First-principles data

According to r2SCAN, lanthanum rhodium oxide (LaRh₂O₆) (space group P3̄1m) has a per-atom electron population of the occupied La(5d) states of 1.0, a barycentre of the filled part of the La 5d band referenced to the valence band edge E_v of -3.89 eV, a per-atom electron population of the occupied La(4f) states of 0.2, a barycentre of the filled part of the La 4f band referenced to the valence band edge E_v of -2.65 eV, a per-atom electron population of the occupied Rh(4d) states of 6.8 and a barycentre of the filled part of the Rh 4d band referenced to the valence band edge E_v of -3.74 eV. At the r2SCAN shifted to the HSE06 gap level, Bi₄SrSi₃O₁₃ (space group P6₃) shows a n_o(589 nm) of 2.09 and a RI at 589 nm (along c) of 2.04.